Calculated properties

strontium magnesium bismuth antimonide Sr2Mg4BiSb3 in No. 38 by PET-OMAD-S (machine-learned potential) (remark: doubtful: the cell and its end members may not have kept one structure) → mixing energy relative to SrMg2Bi2 and SrMg2Sb2 in the I4/mmm structure 1.530 meV atom⁻¹
strontium magnesium bismuth antimonide Sr2Mg4Bi3Sb in No. 38 by r2SCAN+rVV10 (remark: doubtful: it includes the strain energy of another functional's geometry) → mixing energy relative to SrMg2Bi2 and SrMg2Sb2 in the I4/mmm structure 0.751 meV atom⁻¹